GGA-PBEsol run on TaRhCoPt [Pmmm] finished: calculated bandgap energy = 0.00 eV
DFT-LDA run on Au₂Mn [I4/mmm] finished: magnetic moment per atom = 1.28 μB/atom [observed: saturation moment per atom 1.13 μB (tetragonal, in a saturating field, field-induced ferromagnetic state, fields up to 300 kOe, pulsed-field magnetization)]
GGA-PBEsol run on FeCo₃Pd [P1̄], under uniaxial strain of +1.5% in the [010] direction, other dimensions fixed finished: magnetic moment per atom = 1.60 μB/atom
r2SCAN meta-GGA run on Be₂Hf [P6/mmm] finished: DOS near EF (about ±0.2 eV) = 0.489 states/eV per atom, Fermi-surface average of vF = 5.555 10⁵ m/s
DFT-LDA run on CdAlNO [Pmc21], on the lattice of ZnAlNO finished: average electron effective mass = 0.26 m_0
GGA-PBEsol run on Fe₇Sn₇F₃₄ [C2/m] (remark: not the ground state) finished: maximum atom-resolved spin moment = 3.928 μB
r2SCAN+D3(BJ) run on HfPtVS₆ [P3̄1m] finished: E_form = -1.09 eV per atom
rev-vdW-DF2 run on calcium oxide finished: Poisson's ratio (Voigt–Reuss–Hill average) = 0.210, polycrystalline P-wave velocity = 8.053 km s⁻¹, transverse acoustic velocity vT in polycrystalline form = 4.876 km s⁻¹, Debye temperature from elastic wave velocities = 665.7 K [observed: Poisson's ratio 0.212 (rock salt, 298 K, Hill average of single-crystal constants, ultrasonic pulse), longitudinal speed of sound 8.094 km/s (300 K, isotropic average from elastic moduli), transverse speed of sound 4.928 km/s (rock salt, single crystal, 298 K, Hill average from single-crystal constants, ultrasonic pulse), Debye temperature 654 K (lime, polycrystal, 298 K, from elastic constants, 98% dense)]